Simulation summary

Compound & Case & Functional & Remark & Result \\
\hline
the reaction OSiO* → SiO* + O* on Al/Co-terminated CoAl(110) & - & optB88-vdW//rev-vdW-DF2 & not checked against measurements & surface reaction energy ΔE, each adsorbate in its own cell 0.18 eV \\
bond scission of adsorbed SiH3N(CH3)2 that gives SiH2N(CH3)2* and H* on molybdenum (111) & - & optB88-vdW//rev-vdW-DF2 & not checked against measurements & surface reaction energy ΔE, each adsorbate in its own cell -1.40 eV \\
TiN(111), with a full layer of O in the places of the next N, and H on one O in three & reaction O-H* + HfCp(NMe2)3 → O-Hf(C5H5)(NMe2)2* + HNMe2 (with further changes of bonds; HfCp(NMe2)3 = (cyclopentadienyl)tris(dimethylamido)hafnium), 0.93 nm² cell & r²SCAN+rVV10 & not checked against measurements; other bonds change too; the gaseous product is hardly bound there & adsorbed-product state energy with respect to the isolated reactants -2.15 eV \\
Cu native-oxide surrogate, Cu2O(100) with 5.6 bridging OH per square nanometer & reaction Ru(acac)2(CO)2 → Ru(acac)2(CO)* + CO (Ru(acac)2(CO)2 = bis(acetylacetonato)dicarbonylruthenium), 1.43 nm² periodic slab model & r²SCAN+rVV10 & not checked against measurements & adsorbed-product state energy with respect to the isolated reactants -0.04 eV; reaction energy between isolated reactants and isolated products 0.14 eV; gaseous product desorption energy 0.18 eV \\